{"compound": "a-InGaZnO₄", "system": "Zn atom (bonded to 4 O; 2.54 Å from the defect) at interstitial H (charge +1; as a hydroxyl; nearest metals Ga at 2.5 Å, Zn at 2.5 Å, Zn at 2.5 Å, Zn at 2.6 Å and Ga at 3.0 Å)", "method": "LAK on r²SCAN geometries", "remark": "such values missed their lab check; a learned potential made the glass", "⁶⁷Zn quadrupolar coupling constant C_Q [MHz]": 26.6}